Ti-Tc compound TiTc3 (space group #225) by r²SCAN => crystallographic density D_x 9.77 g/cc, cohesive energy 6.13 eV/atom, DOS at E_F 0.70 per eV per atom
Cs2 P2 S6 (space group #71) by r2SCAN+rVV10 => net magnetic moment μ 0.00 Bohr magnetons per atom
Ge1 Pd1 S3 (space group #12) by r2SCAN+rVV10 => crystallographic density D_x 4.27 g/cc, energy relative to the most stable decomposition products -1 meV per atom, cohesive energy 3.98 eV/atom; vs experiment: Ge1 Pd1 S3 (monoclinic): density 4.298 g/cm³ (X-ray density)
Cs-Pt-Ag compound CsPtAg (space group #123) by r²SCAN => net magnetic moment μ 0.09 Bohr magnetons per atom